Simulation summary

| crystal | symmetry | system | theory | remark | substitutional energy [eV] |
|---|---|---|---|---|---|
| Ge3Sb2SeTe5 | P1 | substitutional bismuth impurity at the germanium site (site 2 of 3), substitution level 1/9 | HSE | doubtful: it includes the strain energy of another functional's geometry | -0.06 |